Calculated properties

cesium rubidium plutonium chloride (CsRbPuCl4) (space group No. 107) / r2SCAN+rVV10 / nearest-neighbour bond length d(Pu–Cl): 2.76 Å / nearest-neighbour bond length d(Rb–Cl): 3.24 Å / nearest-neighbour bond length d(Cs–Cl): 3.30 Å
W2TeSe2S (space group No. 156) / r2SCAN+rVV10 / nearest-neighbour bond length d(W–S): 2.44 Å / nearest-neighbour bond length d(W–Se): 2.53 Å / nearest-neighbour bond length d(W–Te): 2.69 Å
IrBi2 (space group Pnnm) / r2SCAN+rVV10 / nearest-neighbour bond length d(Ir–Bi): 2.72 Å
Sr3CaZn4 (space group P4/mmm) / r²SCAN / nearest-neighbour bond length d(Ca–Zn): 3.17 Å / nearest-neighbour bond length d(Sr–Zn): 3.34 Å